Within PBEsol+SOC, a gallium-for-silicon substitution (next to 6 Hf and 2 Si) in C49 hafnium disilicide (12.5% Ga substitution) is found to have a DOS within ~0.4 eV of E_F of 0.182 states/eV per atom.
Within PBEsol, Ti substituting for Mn in MnAl in Pm-3m (1 in 16) is found to have a DOS within ~0.4 eV of E_F of 0.966 states/eV per atom, a DOS spin polarization near E_F of -66.32 % and a maximum atom-resolved spin moment of 2.237 Bohr magnetons.
A cadmium-for-gold substitution (next to 3 Au) in La₂Au₃Cu in Pmm2, no. 25 (1 out of 12) was studied in WC, where its DOS within ~0.4 eV of E_F equals 0.692 states/eV per atom.
Within HSE12s, a neutral vacancy on the arsenic sublattice (site 2 of 2) in TaNb₅As₂P₄ in Cm, no. 8 (periodic cell with 36 atoms) is found to have a DOS within ~0.4 eV of E_F of 0.268 states/eV per atom.